Relaxed structures from a DFT study of these cases:
- TiI4 adsorbed on a full inhibitor layer of butanethiol (bound by BuSH → C4H9S* + ½ H2; 5.7 per nm²) on bare Ru(0001)
- the reaction [C4H9S]* + TiI4 → I* + [C4H9S]TiI3 at a full inhibitor layer of butanethiol (bound by BuSH → C4H9S* + ½ H2; 5.7 per nm²) on bare Ru(0001)
- the reaction TiI4 → TiI3* + I* at a full inhibitor layer of butanethiol (bound by BuSH → C4H9S* + ½ H2; 5.7 per nm²) on bare Ru(0001)
- TiI4 adsorbed on a full inhibitor layer of butanethiol (bound by BuSH → C4H9S* + ½ H2; 5.7 per nm²), less one molecule per cell, on bare Ru(0001)
- the reaction [C4H9S]* + TiI4 → I* + [C4H9S]TiI3 at a full inhibitor layer of butanethiol (bound by BuSH → C4H9S* + ½ H2; 5.7 per nm²), less one molecule per cell, on bare Ru(0001)

They can include metastable forms and reference structures, such as a clean host or a free molecule. Learned potentials proposed many of the starting structures, and made any amorphous part.

A slab (C32H72I4Ru100S8Ti), relaxed in r2SCAN+rVV10 with the first 50 atoms held:
217
Lattice="13.485 0 0 -6.7425 11.6784 0 0 0 30" pbc="T T F"
Ru 0 1.557 6
Ru 2.697 1.557 6
Ru 5.394 1.557 6
Ru 8.091 1.557 6
Ru 10.788 1.557 6
Ru -1.349 3.893 6
Ru 1.348 3.893 6
Ru 4.045 3.893 6
Ru 6.742 3.893 6
Ru 9.439 3.893 6
Ru -2.697 6.229 6
Ru 0 6.229 6
Ru 2.697 6.229 6
Ru 5.394 6.229 6
Ru 8.091 6.229 6
Ru -4.046 8.564 6
Ru -1.349 8.564 6
Ru 1.348 8.564 6
Ru 4.045 8.564 6
Ru 6.742 8.564 6
Ru -5.394 10.9 6
Ru -2.697 10.9 6
Ru 0 10.9 6
Ru 2.697 10.9 6
Ru 5.394 10.9 6
Ru 1.348 0.779 8.126
Ru 4.045 0.779 8.126
Ru 6.742 0.779 8.126
Ru 9.439 0.779 8.126
Ru 12.136 0.779 8.126
Ru 0 3.114 8.126
Ru 2.697 3.114 8.126
Ru 5.394 3.114 8.126
Ru 8.091 3.114 8.126
Ru 10.788 3.114 8.126
Ru -1.349 5.45 8.126
Ru 1.348 5.45 8.126
Ru 4.045 5.45 8.126
Ru 6.742 5.45 8.126
Ru 9.439 5.45 8.126
Ru -2.697 7.786 8.126
Ru 0 7.786 8.126
Ru 2.697 7.786 8.126
Ru 5.394 7.786 8.126
Ru 8.091 7.786 8.126
Ru -4.046 10.121 8.126
Ru -1.349 10.121 8.126
Ru 1.348 10.121 8.126
Ru 4.045 10.121 8.126
Ru 6.742 10.121 8.126
Ru 0.006 1.563 10.238
Ru 5.411 1.577 10.23
Ru 8.104 1.554 10.22
Ru 10.791 1.558 10.24
Ru -1.345 3.891 10.25
Ru 6.755 3.887 10.234
Ru -0.01 6.228 10.242
Ru 5.388 6.237 10.208
Ru 8.087 6.228 10.236
Ru -4.045 8.56 10.216
Ru -1.369 8.56 10.25
Ru 1.348 8.551 10.244
Ru 4.044 8.554 10.228
Ru 6.746 8.575 10.249
Ru -2.694 10.903 10.214
Ru 2.7 10.873 10.246
Ru 5.392 10.906 10.244
Ru 2.691 1.57 10.253
Ru 1.366 3.876 10.27
Ru 4.028 3.898 10.254
Ru 9.438 3.886 10.274
Ru -2.705 6.236 10.259
Ru 2.681 6.256 10.286
Ru -5.386 10.898 10.256
Ru 0.005 10.889 10.251
Ru 1.376 0.833 12.312
Ru 4.069 0.782 12.298
Ru 6.769 0.766 12.281
Ru 9.45 0.789 12.263
Ru 12.148 0.756 12.31
Ru 5.421 3.112 12.29
Ru 10.837 3.057 12.326
Ru -0.032 3.155 12.327
Ru -1.363 5.437 12.313
Ru 1.331 5.448 12.303
Ru 4.07 5.455 12.285
Ru 6.756 5.459 12.27
Ru 9.435 5.463 12.311
Ru 5.452 7.741 12.284
Ru -0.049 7.786 12.291
Ru 8.092 7.791 12.328
Ru -4.023 10.135 12.302
Ru -1.39 10.125 12.325
Ru 4.054 10.131 12.309
Ru 6.747 10.144 12.325
Ru 1.335 10.153 12.321
Ru -2.735 7.786 12.353
Ru 2.731 3.177 12.531
Ru 8.111 3.07 12.564
Ru 2.656 7.754 12.552
S 5.541 1.582 13.999
S 4.246 8.518 13.996
S 7.896 4.793 14.09
S 1.082 8.589 14.061
S 9.631 2.094 14.169
S -0.297 4.603 14.175
S 3.837 4.431 14.303
S -4.152 8.118 14.286
Ti -4.649 10.537 14.527
I 6.009 11.269 14.725
I 1.985 1.734 14.817
I -1.901 10.242 15.033
H 3.156 11.611 15.195
H 1.822 5.251 15.36
H 9.451 6.047 15.431
H 3.153 6.401 15.402
C 9.523 0.878 15.589
H -0.913 2.789 15.606
H 6.142 4.22 15.587
C 2.884 5.363 15.576
C -1.063 3.866 15.706
H -2.132 4.085 15.656
C 7.083 4.753 15.748
H 6.553 0.524 15.831
H 8.454 0.765 15.752
C 6.096 1.509 15.755
H 6.875 2.262 15.798
C 9.389 7.066 15.808
H -0.351 7.916 15.789
C 0.71 8.159 15.834
C 4.105 8.655 15.828
H 6.84 5.801 15.932
H 1.259 7.24 16.041
H 3.972 9.725 15.999
H 3.185 8.145 16.09
H 6.223 8.392 16.189
H 8.419 7.23 16.285
H -2.02 7.073 16.352
H 0.63 10.212 16.497
H 4.141 1.125 16.564
C 5.263 8.121 16.642
H 11.325 1.236 16.708
H 8.127 3.117 16.69
H 5.213 7.027 16.671
C 5.043 1.68 16.827
H 0.692 4.393 16.787
C -2.982 7.334 16.803
C 10.243 1.302 16.853
H 4.758 2.73 16.908
C 7.935 4.178 16.86
C -0.388 4.434 16.939
H 8.916 4.654 16.86
C 0.973 9.241 16.867
C 3.25 4.909 16.981
H -0.652 5.492 17.033
H 10.026 2.345 17.097
H 2.891 3.885 17.141
H 4.341 4.868 17.082
H -2.953 8.392 17.065
H 2.039 9.344 17.062
I -4.934 10.436 17.399
H -0.095 1.682 17.572
H 3.188 11.033 17.705
H -3.06 5.452 17.86
C 9.82 0.4 18.009
H 1.614 5.917 17.969
H 3.111 6.825 17.955
H -0.82 9.023 18.028
H 5.489 9.754 18.008
H 5.662 0.061 18.072
C 2.698 5.818 18.078
C -3.221 6.514 18.074
C 5.184 8.704 18.057
H 8.749 0.544 18.191
C 5.547 1.148 18.165
C -0.693 3.682 18.238
H 6.29 3.905 18.226
C 7.285 4.363 18.228
C 0.257 8.89 18.168
H 1.19 2.612 18.32
H -1.765 3.467 18.31
H 6.544 1.55 18.382
C 0.118 2.398 18.37
H 7.131 5.432 18.405
H 9.21 6.617 18.357
H 0.408 7.825 18.372
H 4.141 8.697 18.4
H 7.087 7.929 18.722
H 11.663 0.377 19.139
H 3.598 1.071 19.093
H -0.459 4.341 19.081
H -1.3 6.74 19.064
C 6.049 7.959 19.06
H 8.286 2.699 19.199
H 5.693 6.935 19.192
H 0.59 10.762 19.225
C 10.611 0.628 19.288
C 4.593 1.472 19.305
H -0.073 1.896 19.319
C -2.358 6.915 19.261
H 4.5 2.553 19.441
C 8.123 3.769 19.353
H 9.104 4.247 19.406
C 0.739 9.691 19.37
C 3.02 5.297 19.472
H -2.487 7.975 19.495
H 1.805 9.526 19.547
H 10.559 1.671 19.61
H 2.547 4.327 19.644
H 4.097 5.165 19.603
H 6.035 8.449 20.035
H 10.229 0.007 20.101
H -2.629 6.338 20.148
H 4.935 1.043 20.249
H 2.672 5.983 20.247
H 7.636 3.894 20.322
H 0.199 9.399 20.273

A slab (C32H72Ru100S8), relaxed in r2SCAN+rVV10 with the first 50 atoms held:
212
Lattice="13.485 0 0 -6.7425 11.6784 0 0 0 27.5" pbc="T T F"
Ru 0 1.557 6
Ru 2.697 1.557 6
Ru 5.394 1.557 6
Ru 8.091 1.557 6
Ru 10.788 1.557 6
Ru -1.349 3.893 6
Ru 1.348 3.893 6
Ru 4.045 3.893 6
Ru 6.742 3.893 6
Ru 9.439 3.893 6
Ru -2.697 6.229 6
Ru 0 6.229 6
Ru 2.697 6.229 6
Ru 5.394 6.229 6
Ru 8.091 6.229 6
Ru -4.046 8.564 6
Ru -1.349 8.564 6
Ru 1.348 8.564 6
Ru 4.045 8.564 6
Ru 6.742 8.564 6
Ru -5.394 10.9 6
Ru -2.697 10.9 6
Ru 0 10.9 6
Ru 2.697 10.9 6
Ru 5.394 10.9 6
Ru 1.348 0.779 8.126
Ru 4.045 0.779 8.126
Ru 6.742 0.779 8.126
Ru 9.439 0.779 8.126
Ru 12.136 0.779 8.126
Ru 0 3.114 8.126
Ru 2.697 3.114 8.126
Ru 5.394 3.114 8.126
Ru 8.091 3.114 8.126
Ru 10.788 3.114 8.126
Ru -1.349 5.45 8.126
Ru 1.348 5.45 8.126
Ru 4.045 5.45 8.126
Ru 6.742 5.45 8.126
Ru 9.439 5.45 8.126
Ru -2.697 7.786 8.126
Ru 0 7.786 8.126
Ru 2.697 7.786 8.126
Ru 5.394 7.786 8.126
Ru 8.091 7.786 8.126
Ru -4.046 10.121 8.126
Ru -1.349 10.121 8.126
Ru 1.348 10.121 8.126
Ru 4.045 10.121 8.126
Ru 6.742 10.121 8.126
Ru 5.392 1.554 10.238
Ru 8.089 1.553 10.231
Ru 10.792 1.56 10.225
Ru 4.056 3.887 10.249
Ru -0.01 6.213 10.235
Ru 5.406 6.239 10.223
Ru 8.09 6.232 10.247
Ru -4.043 8.564 10.231
Ru 4.054 8.566 10.238
Ru 6.744 8.563 10.243
Ru 2.701 10.904 10.226
Ru 0 1.565 10.27
Ru 2.679 1.556 10.251
Ru -1.343 3.891 10.274
Ru 1.34 3.896 10.257
Ru 6.735 3.9 10.254
Ru 9.451 3.885 10.259
Ru -2.684 6.225 10.267
Ru 2.691 6.237 10.255
Ru -1.347 8.553 10.258
Ru 1.353 8.556 10.261
Ru -5.392 10.907 10.257
Ru -2.699 10.896 10.26
Ru 0.007 10.905 10.251
Ru 5.397 10.907 10.261
Ru 1.344 0.75 12.304
Ru 4.027 0.774 12.311
Ru 6.764 0.779 12.316
Ru 9.419 0.762 12.281
Ru 2.688 3.113 12.312
Ru 5.391 3.105 12.325
Ru 8.084 3.142 12.302
Ru 10.798 3.12 12.33
Ru 4.063 5.44 12.286
Ru 9.47 5.436 12.318
Ru -1.33 5.463 12.306
Ru 1.369 5.459 12.334
Ru 6.76 5.452 12.32
Ru -2.667 7.745 12.339
Ru -0.001 7.803 12.332
Ru 2.704 7.782 12.327
Ru 5.43 7.779 12.323
Ru 8.078 7.797 12.313
Ru -1.344 10.105 12.305
Ru 1.345 10.119 12.316
Ru 4.053 10.114 12.309
Ru -4.056 10.163 12.345
Ru 6.752 10.151 12.284
Ru 12.166 0.738 12.351
Ru 0.006 3.126 12.413
S 5.374 1.47 14.048
S 10.691 1.464 14.027
S 2.768 4.752 14.045
S -4.052 8.54 13.996
S 7.997 4.631 14.104
S 4.161 8.62 14.066
S 0.108 9.336 14.136
S 0.124 2.948 14.725
H -0.648 5.207 15.095
H -3.63 11.614 15.239
H -1.942 4.034 15.339
H 1.619 7.923 15.285
H 2.903 1.647 15.496
C -0.883 4.232 15.55
H 3.096 11.485 15.483
C 9.972 0.882 15.629
H 6.562 3.479 15.61
C 0.677 8.371 15.609
H 5.345 9.993 15.624
H 8.98 1.344 15.679
C 7.145 4.395 15.731
H -0.057 7.572 15.746
H 6.392 7.709 15.655
C 4.917 0.953 15.771
H 6.457 5.237 15.834
C 2.679 5.331 15.788
H 3.26 6.257 15.793
C -4.309 8.333 15.798
C 4.767 9.074 15.767
H 5.476 0.028 15.945
C 3.417 0.764 15.891
H 8.819 7.305 15.917
H 1.631 5.578 15.964
H -5.119 9.021 16.049
H -2.274 7.913 16.31
H 5.292 1.729 16.446
C 5.607 7.968 16.376
H 3.872 9.303 16.353
H -2.7 9.612 16.412
H 4.178 3.95 16.477
H 4.997 7.067 16.5
C -3.068 8.601 16.62
H 11.855 0.838 16.653
H 8.872 3.538 16.677
H 1.52 10.046 16.663
H -5.627 11.223 16.743
C 10.837 1.206 16.825
H 2.518 3.451 16.784
C 3.191 4.315 16.787
H 10.919 2.292 16.937
C 8.127 4.316 16.879
H 8.683 5.259 16.948
C 0.848 9.203 16.863
H 0.947 1.253 17.09
C -0.618 4.243 17.051
H 0.416 4.546 17.247
H -0.113 9.635 17.162
C 2.969 0.507 17.325
C 1.456 0.34 17.412
H -0.705 3.224 17.445
H -1.496 6.174 17.392
H -2.598 4.838 17.637
H 6.835 9.249 17.598
H 2.393 7.96 17.697
C 6.224 8.35 17.723
H -3.273 11.294 17.719
C -1.566 5.164 17.81
H 3.405 11.197 17.946
H 3.287 1.338 17.963
H 6.915 7.553 18.024
C 1.408 8.34 17.994
C 10.27 0.596 18.101
H 0.773 7.453 18.109
C -3.367 8.438 18.109
H 6.937 3.058 18.154
C 7.433 4.035 18.208
C 3.276 4.914 18.19
H 4.042 5.698 18.195
H 9.261 0.989 18.281
H -3.7 7.408 18.294
H 1.133 0.098 18.428
H 6.637 4.773 18.364
H 2.331 5.414 18.429
H -4.211 9.083 18.377
H 4.555 9.434 18.603
H -1.326 8.116 18.761
C 5.21 8.592 18.834
H -1.854 9.796 18.858
H 4.506 3.333 19.026
H 4.575 7.716 18.993
C -2.175 8.76 18.997
H 12.156 0.433 19.149
H 9.205 3.333 19.246
H 2.156 9.95 19.244
C 11.156 0.843 19.313
H 2.779 3.148 19.338
C 3.588 3.878 19.261
C -1.278 5.2 19.305
C 1.516 9.069 19.326
C 8.401 4.062 19.384
H 11.269 1.914 19.501
H 8.867 5.046 19.481
H -0.269 5.574 19.501
H -1.345 4.199 19.74
H 0.535 9.407 19.668
H -1.98 5.844 19.839
H 5.708 8.818 19.779
H 1.937 8.423 20.099
H -2.413 8.625 20.054
H 10.747 0.386 20.216
H 3.715 4.342 20.241
H 7.899 3.834 20.325

A slab (C32H72I4Ru100S8Ti), relaxed in r2SCAN+rVV10 with the first 50 atoms held:
217
Lattice="13.485 0 0 -6.7425 11.6784 0 0 0 30" pbc="T T F"
Ru 0 1.557 6
Ru 2.697 1.557 6
Ru 5.394 1.557 6
Ru 8.091 1.557 6
Ru 10.788 1.557 6
Ru -1.349 3.893 6
Ru 1.348 3.893 6
Ru 4.045 3.893 6
Ru 6.742 3.893 6
Ru 9.439 3.893 6
Ru -2.697 6.229 6
Ru 0 6.229 6
Ru 2.697 6.229 6
Ru 5.394 6.229 6
Ru 8.091 6.229 6
Ru -4.046 8.564 6
Ru -1.349 8.564 6
Ru 1.348 8.564 6
Ru 4.045 8.564 6
Ru 6.742 8.564 6
Ru -5.394 10.9 6
Ru -2.697 10.9 6
Ru 0 10.9 6
Ru 2.697 10.9 6
Ru 5.394 10.9 6
Ru 1.348 0.779 8.126
Ru 4.045 0.779 8.126
Ru 6.742 0.779 8.126
Ru 9.439 0.779 8.126
Ru 12.136 0.779 8.126
Ru 0 3.114 8.126
Ru 2.697 3.114 8.126
Ru 5.394 3.114 8.126
Ru 8.091 3.114 8.126
Ru 10.788 3.114 8.126
Ru -1.349 5.45 8.126
Ru 1.348 5.45 8.126
Ru 4.045 5.45 8.126
Ru 6.742 5.45 8.126
Ru 9.439 5.45 8.126
Ru -2.697 7.786 8.126
Ru 0 7.786 8.126
Ru 2.697 7.786 8.126
Ru 5.394 7.786 8.126
Ru 8.091 7.786 8.126
Ru -4.046 10.121 8.126
Ru -1.349 10.121 8.126
Ru 1.348 10.121 8.126
Ru 4.045 10.121 8.126
Ru 6.742 10.121 8.126
Ru 0 1.557 10.25
Ru 8.109 1.552 10.234
Ru 10.784 1.568 10.226
Ru -2.701 6.23 10.24
Ru -0.008 6.217 10.229
Ru 2.684 6.226 10.239
Ru 5.398 6.244 10.229
Ru 8.087 6.236 10.242
Ru -4.045 8.57 10.236
Ru -1.344 8.558 10.238
Ru 1.35 8.558 10.244
Ru 4.049 8.561 10.23
Ru 0.009 10.905 10.238
Ru 2.706 10.9 10.233
Ru 5.394 10.894 10.202
Ru 2.682 1.574 10.254
Ru 5.384 1.561 10.252
Ru -1.353 3.879 10.273
Ru 1.37 3.871 10.281
Ru 4.029 3.886 10.268
Ru 6.736 3.896 10.253
Ru 9.447 3.891 10.254
Ru 6.738 8.557 10.255
Ru -5.389 10.901 10.256
Ru -2.7 10.91 10.258
Ru 12.124 0.742 12.277
Ru 1.362 0.792 12.311
Ru 4.095 0.781 12.333
Ru 6.779 0.781 12.285
Ru 9.465 0.768 12.322
Ru 5.405 3.109 12.317
Ru 8.077 3.156 12.303
Ru 9.459 5.443 12.303
Ru -1.334 5.456 12.294
Ru 1.321 5.498 12.311
Ru 4.051 5.467 12.276
Ru 6.778 5.462 12.306
Ru -2.673 7.761 12.304
Ru 0.004 7.821 12.309
Ru 2.691 7.772 12.313
Ru 5.41 7.772 12.329
Ru 8.108 7.797 12.314
Ru -4.036 10.129 12.32
Ru -1.339 10.113 12.299
Ru 1.353 10.124 12.312
Ru 4.051 10.109 12.3
Ru 6.744 10.148 12.304
Ru -0.045 3.14 12.436
Ru 10.773 3.073 12.369
Ru 2.694 3.162 12.576
S -3.982 8.475 14.044
S 5.543 1.363 14.108
S 7.939 4.64 14.139
S -0.117 4.725 14.149
S 3.966 8.57 14.056
S 0.03 9.338 14.085
S 10.442 1.618 14.267
S 3.773 4.446 14.266
Ti -0.621 1.456 14.508
I 2.182 1.526 14.731
I 6.711 10.469 14.962
H 8.248 1.71 15.185
H -1.864 5.973 15.245
H 5.889 4.32 15.309
H 2.012 5.75 15.345
H -2.026 4.231 15.513
C -1.326 5.068 15.541
H 1.053 7.794 15.569
H -1.936 11.336 15.618
C 5.536 0.462 15.737
C 9.22 1.625 15.678
C 6.922 4.355 15.662
C 2.957 5.318 15.678
H 9.283 6.801 15.671
H -0.709 7.76 15.684
C 0.162 8.416 15.685
H 3.877 10.238 15.743
H 6.537 0.029 15.771
C -4.315 7.884 15.758
C 3.692 9.164 15.811
H 3.663 6.13 15.876
H 8.115 8.112 15.918
H 7.2 3.362 16.005
H 2.632 9 15.987
H 9.317 0.61 16.078
H 9.148 3.644 16.425
H 6.827 6.378 16.361
H 5.498 8.144 16.384
H 1.986 3.705 16.737
C 7.112 5.393 16.744
C 9.463 2.654 16.757
H 0.059 6.049 16.848
H -2.427 8.148 16.753
H -3.483 9.57 16.818
H 0.947 10.093 16.789
H 5.806 2.258 16.901
H 10.532 2.724 16.94
C 2.817 4.402 16.883
C -0.619 5.194 16.867
C -3.466 8.475 16.861
C 4.585 8.511 16.862
C 0.201 9.299 16.915
C 5.256 1.316 16.959
H 4.192 1.561 17.016
H 3.711 3.775 16.968
H -0.008 4.308 17.037
H 8.165 5.458 17.035
H -0.764 9.794 17.033
I -0.74 1.649 17.197
H 4.08 7.637 17.286
H 5.466 10.353 17.551
H 5.217 5.003 17.662
H 7.707 2.217 17.934
H -2.399 4.568 17.875
H -2.14 6.293 17.916
C 6.265 5.046 17.965
C -1.628 5.332 18.002
C 4.958 9.487 17.981
H 6.693 0.232 18.142
C 8.79 2.259 18.069
H 1.514 8.049 18.074
C 5.652 0.559 18.227
C 2.615 5.157 18.196
H 1.673 5.707 18.161
H 9.296 6.945 18.201
H -0.185 7.66 18.241
C -4.029 8.029 18.214
C 0.518 8.495 18.174
H 3.016 10.439 18.166
H 9.103 1.238 18.32
H 6.522 4.04 18.306
H 3.401 5.912 18.313
H 8.473 8.494 18.338
H -1.709 11.337 18.292
I 2.009 0.016 18.539
H 5.693 9.018 18.64
H 6.19 7.045 18.797
C 3.767 9.955 18.798
H 8.914 4.227 18.987
C 6.423 6.028 19.116
C 9.139 3.185 19.226
H 1.916 3.399 19.263
H -2.166 7.919 19.328
H 3.281 9.122 19.311
C 2.629 4.217 19.392
C -1.01 5.182 19.385
C -3.144 8.4 19.392
H -3.002 9.482 19.433
H 1.104 10.175 19.426
C 5.459 1.367 19.5
H 6.038 2.294 19.485
H 10.203 3.12 19.464
H 3.615 3.763 19.512
H -0.542 4.201 19.493
H 7.444 6.033 19.502
C 0.432 9.315 19.454
H 4.405 1.616 19.63
H -0.241 5.936 19.573
H -0.579 9.689 19.611
H 4.074 10.683 19.551
H 5.755 5.772 19.941
H 8.578 2.92 20.124
H -1.768 5.284 20.164
H 2.385 4.743 20.317
H -3.603 8.096 20.335
H 0.704 8.709 20.321
H 5.775 0.793 20.374

A slab (C28H63IRu100S7), relaxed in r2SCAN+rVV10 with the first 50 atoms held:
199
Lattice="13.485 0 0 -6.7425 11.6784 0 0 0 30" pbc="T T F"
Ru 0 1.557 6
Ru 2.697 1.557 6
Ru 5.394 1.557 6
Ru 8.091 1.557 6
Ru 10.788 1.557 6
Ru -1.349 3.893 6
Ru 1.348 3.893 6
Ru 4.045 3.893 6
Ru 6.742 3.893 6
Ru 9.439 3.893 6
Ru -2.697 6.229 6
Ru 0 6.229 6
Ru 2.697 6.229 6
Ru 5.394 6.229 6
Ru 8.091 6.229 6
Ru -4.046 8.564 6
Ru -1.349 8.564 6
Ru 1.348 8.564 6
Ru 4.045 8.564 6
Ru 6.742 8.564 6
Ru -5.394 10.9 6
Ru -2.697 10.9 6
Ru 0 10.9 6
Ru 2.697 10.9 6
Ru 5.394 10.9 6
Ru 1.348 0.779 8.126
Ru 4.045 0.779 8.126
Ru 6.742 0.779 8.126
Ru 9.439 0.779 8.126
Ru 12.136 0.779 8.126
Ru 0 3.114 8.126
Ru 2.697 3.114 8.126
Ru 5.394 3.114 8.126
Ru 8.091 3.114 8.126
Ru 10.788 3.114 8.126
Ru -1.349 5.45 8.126
Ru 1.348 5.45 8.126
Ru 4.045 5.45 8.126
Ru 6.742 5.45 8.126
Ru 9.439 5.45 8.126
Ru -2.697 7.786 8.126
Ru 0 7.786 8.126
Ru 2.697 7.786 8.126
Ru 5.394 7.786 8.126
Ru 8.091 7.786 8.126
Ru -4.046 10.121 8.126
Ru -1.349 10.121 8.126
Ru 1.348 10.121 8.126
Ru 4.045 10.121 8.126
Ru 6.742 10.121 8.126
Ru 2.685 1.561 10.248
Ru 5.389 1.557 10.237
Ru 8.096 1.555 10.233
Ru 10.794 1.56 10.233
Ru -0.003 6.215 10.246
Ru 5.397 6.24 10.227
Ru 8.088 6.235 10.243
Ru -4.043 8.564 10.238
Ru 4.049 8.566 10.234
Ru 6.736 8.563 10.249
Ru 0.008 10.903 10.243
Ru 2.698 10.905 10.235
Ru 5.399 10.908 10.25
Ru 0 1.554 10.258
Ru -1.346 3.899 10.272
Ru 1.352 3.892 10.259
Ru 4.039 3.895 10.261
Ru 6.733 3.904 10.25
Ru 9.45 3.889 10.252
Ru -2.68 6.227 10.266
Ru 2.694 6.236 10.258
Ru -1.349 8.549 10.258
Ru 1.349 8.559 10.263
Ru -5.39 10.895 10.251
Ru -2.704 10.901 10.254
Ru 1.336 0.773 12.314
Ru 4.032 0.77 12.307
Ru 6.758 0.786 12.303
Ru 9.399 0.759 12.309
Ru 12.135 0.757 12.341
Ru 0.018 3.123 12.335
Ru 5.4 3.109 12.314
Ru 10.804 3.143 12.329
Ru 2.701 3.172 12.336
Ru 8.082 3.169 12.294
Ru 4.038 5.436 12.311
Ru 9.479 5.424 12.321
Ru -1.334 5.46 12.311
Ru 1.319 5.465 12.289
Ru 6.747 5.457 12.318
Ru -2.685 7.755 12.34
Ru 2.691 7.767 12.329
Ru 5.412 7.778 12.322
Ru 8.067 7.798 12.308
Ru -4.048 10.146 12.327
Ru -1.344 10.125 12.303
Ru 1.326 10.129 12.318
Ru 4.051 10.114 12.306
Ru 6.739 10.142 12.276
Ru 0.007 7.778 12.35
S 5.397 1.458 14.021
S 10.691 1.557 13.995
S -4.09 8.559 14.002
S 4.135 8.616 14.045
S 7.98 4.659 14.12
S 0.075 9.297 14.096
S 3.418 4.384 14.299
I 0.743 1.773 14.746
H 1.143 5.052 14.919
H 2.336 6.342 15.165
C 2.146 5.276 15.304
H 6.266 3.769 15.504
H 1.663 8.324 15.545
H 5.807 9.311 15.579
H 7.807 2.913 15.749
C 7.337 3.898 15.682
C 4.805 8.905 15.748
H -1.48 11.498 15.69
C 5.395 0.902 15.773
C 10.594 1.579 15.838
C -4.312 8.456 15.826
C 0.74 8.866 15.762
H 10.314 3.706 15.909
H 5.264 6.83 15.91
H 8.58 7.551 15.99
H 9.57 1.277 16.077
H 3.349 1.448 16.075
H -1.516 3.192 16.137
H -4.902 9.336 16.1
H 1.61 10.795 16.054
H 11.289 0.807 16.181
H 6.395 1.106 16.165
H -2.407 7.546 16.168
H 0.02 8.178 16.212
H 4.178 9.68 16.195
H -2.4 9.297 16.315
C 10.935 2.946 16.398
C 4.841 7.616 16.547
C 4.305 1.544 16.6
C -2.983 8.398 16.55
C 1.001 10.082 16.625
H 4.492 2.618 16.696
C 2.271 4.871 16.763
H 7.228 5.747 16.764
H 3.817 7.303 16.782
H 2.031 3.807 16.866
C 7.62 4.736 16.91
H 0.059 10.586 16.856
H 8.702 4.837 17.046
H 3.314 4.986 17.085
H 0.331 5.617 17.297
H 1.627 6.758 17.57
H 6.688 7.992 17.581
C 1.361 5.699 17.663
H 2.619 9.166 17.699
C 5.655 7.726 17.836
C 10.751 2.997 17.912
C 1.705 9.72 17.928
H -2.741 11.51 17.865
C 4.201 0.904 17.981
H -2.752 5.166 18.027
H 5.907 4.198 18.098
C -3.165 8.273 18.061
H 9.695 2.833 18.157
H 7.216 3.041 18.178
C 6.998 4.116 18.162
H 2.707 11.622 18.213
H 2.139 1.471 18.318
H -1.18 4.438 18.336
H 5.699 6.733 18.292
H -3.734 7.362 18.282
H 11.302 2.169 18.374
H -1.205 7.423 18.442
H -3.772 9.109 18.426
H 5.165 0.983 18.499
C -2.252 4.317 18.5
H 1.074 9.037 18.507
H 5.05 9.729 18.454
H -1.282 9.178 18.625
C 3.106 1.546 18.823
C -1.831 8.248 18.796
C 2.042 10.949 18.761
C 5.113 8.716 18.859
H 3.311 2.608 18.981
H 1.137 11.51 19.012
C 1.439 5.279 19.124
H 1.165 4.228 19.246
H 4.113 8.428 19.191
C 7.506 4.754 19.449
H 7.348 5.835 19.444
H 2.455 5.399 19.508
H -2.433 4.376 19.576
H 8.578 4.582 19.566
H 5.756 8.754 19.74
H 2.537 10.681 19.696
H 3.016 1.071 19.802
H 0.772 5.873 19.752
H -1.963 8.131 19.873
H 7.002 4.346 20.327
